When GaAl4As5 (Imm2) (+1% uniaxial strain along [001]) is calculated with DFT (LDA), the static ε_r is 12.
When Pb₅ZnS₄Se₂ (C2/m) is calculated with DFT-PBE, the V/N is 27 Å³ per atom.
When CdHgSe2 (R3m) is calculated with DFT-PBE, the elastic stiffness constant C44 is 12.37 GPa, the VRH Poisson's ratio is 0.352, the aggregate compressional wave velocity V_P is 3.121 km s⁻¹, the transverse sound velocity v_t of the polycrystalline aggregate is 1.491 km s⁻¹ and the Debye temperature from elastic constants is 160.1 K.
When GeSi₂O₆ (C2) (+0.75% uniaxial strain along [001]) is calculated with HSE06@PBE, the computed band gap is 6.5 eV.
We ran DFT-PBEsol on the Ta-Nb-Mo-Co compound TaNbMo₂Co₈ (P3m1) and found that its N(E) within ~0.4 eV of E_F is 1.477 states/eV per atom, its spin polarisation of the electronic states near the Fermi level is -3.46 % and its maximum site-projected spin moment is 0.241 Bohr magnetons.
When the copper aluminum telluride CuAlTe₂ (P3m1) (-3% biaxial strain in the (0001) plane, other dimensions held) is calculated with DFT-PBEsol, the mean nearest-neighbour distance is 2.501 Å, the shortest Al–neighbor distance in the first coordination shell is 2.527 Å and the longest center-to-vertex distance in the Al coordination polyhedron is 2.663 Å.
We ran DFT-PBE on the Cu-Zr compound CuZr (Pm3̄m) and found that its N(E) within ~0.2 eV of E_F is 1.419 states/eV per atom and its ⟨v_F⟩ is 2.830 10⁵ m/s.
We ran DFT-PBE on the magnesium zinc oxide MgZn₂O₃ (P3m1) (+0.75% biaxial strain in the (0001) plane) and found that its lattice parameter a is 3.295 Å, its c lattice constant is 7.933 Å, its mass density is 4.519 g/cm3, its mean nearest-neighbour distance is 2.000 Å, its shortest O–neighbor distance in the first coordination shell is 1.995 Å and its longest center-to-vertex distance in the O coordination polyhedron is 2.017 Å.
We ran DFT-r2SCAN on HfTiGe₂Si₂ (C2) (+0.8% uniaxial strain along [001]) and found that its longest center-to-vertex distance in the Ti coordination polyhedron is 3.350 Å and its mean strain normal to the load axis is -0.148 %.
When Cu2Al3 (P-3m1) (-0.8% biaxial strain in the (0001) plane) is calculated with EAM (force field), the softest optical mode frequency at q = 0 (negative if unstable) is 109.4 cm⁻¹.
When In6As5Sb (Pm) (+4.5% shear strain between [010] and [100]) is calculated with DFT-r2SCAN, the E(ε) − E(0) is 5.387 meV atom⁻¹ and the shear stress σ_s is 1.315 GPa.
We ran DFT-PBEsol on MnFePdNi5 (P4/mmm) (-0.8% biaxial strain in the (100) plane) and found that its c lattice constant is 7.022 Å, its mass density is 9.414 g/cm3, its mean nearest-neighbour distance is 2.454 Å, its shortest Mn–neighbor distance in the first coordination shell is 2.533 Å, its longest center-to-vertex distance in the Mn coordination polyhedron is 2.591 Å and its ε_⊥ (normal to the (100) plane) is 0.868 %.
We ran DFT-PBE on the iridium ruthenium nickel silicide IrRuNi₂Si₄ (Pm) and found that its computed band gap is 0.0 eV.
We ran DFT-PBEsol on the cobalt nickel silicide Co₂NiSi₆ (Immm) and found that its N(E) within ~0.2 eV of E_F is 0.222 states/eV per atom.
We ran DFT-PBEsol on ordered Li₉Si₁.₅Ge₂.₅ (P3m1) (remark: doubtful: it includes the strain energy of another functional's geometry) and found that its ΔE_f is -0.3 eV per atom.
We ran DFT-r2SCAN on the Fe-Co-Pt compound FeCo₂Pt (Fm3̄m) and found that its N(E) within ~0.2 eV of E_F is 0.777 states/eV per atom, its ⟨v_F⟩ is 4.291 10⁵ m/s, its spin polarisation of the electronic states near the Fermi level is -67.73 % and its maximum site-projected spin moment is 3.064 Bohr magnetons.
When BaNbIr6Si4 (P6/mmm) is calculated with DFT-PBEsol, the ΔE_f is -0.4 eV per atom.
We ran rigid-ion Morse (force field) on ordered Mg₀.₇₅Zn₀.₂₅O (R3̄m) (-0.75% biaxial strain in the (10-10) plane) and found that its V/N is 9 Å³ per atom.
We ran PET-MAD-S 1.6+D3(BJ) (machine-learned potential) on rutile SnO₂ (P4₂/mnm) (+0.75% biaxial strain in the (110) plane) and found that its E(ε) − E(0) is 2.129 meV atom⁻¹ and its average in-plane stress (tensile positive) is 3.822 GPa.
When the palladium nickel germanide PdNiGe₄ (R3̄m) is calculated with PET-OMat-S (machine-learned potential), the modulus of rigidity (Hill average) is 25.15 GPa, the Young's modulus E in the Hill approximation is 69.27 GPa, the elastic stiffness constant C11 is 127.7 GPa, the elastic stiffness constant C12 is 82.53 GPa, the elastic stiffness constant C13 is 74.77 GPa and the elastic stiffness constant C33 is 126.5 GPa.
We ran DFT-PBEsol on the yttrium gallium aluminum nitride YGaAl₂N₄ (C2/m) and found that its transverse sound velocity v_t of the polycrystalline aggregate is 4.750 km s⁻¹ and its Debye temperature from elastic constants is 724.9 K.
When FePd (Pm-3m) is calculated with DFT-PBE (remark: not the ground state), the N(E) within ~0.2 eV of E_F is 1.459 states/eV per atom, the spin polarisation of the electronic states near the Fermi level is -84.04 % and the maximum site-projected spin moment is 3.154 Bohr magnetons. Experiment gives FePd (CuAu type, P4/mmm) an ordered moment of 2.9 μB (for Fe, ordered state).
We ran DFT (LDA) on the potassium lanthanum titanium oxide KLaTi₂O₆ (P4/mmm) (+1% biaxial strain in the (001) plane) and found that its V/N is 12 Å³ per atom.
We ran DFT-PBE on the indium lead phosphide In₂PbP₂ (Cmcm) (remark: doubtful: the k-mesh, or the interpolation on it, may be too coarse) and found that its N(E) within ~0.2 eV of E_F is 0.295 states/eV per atom.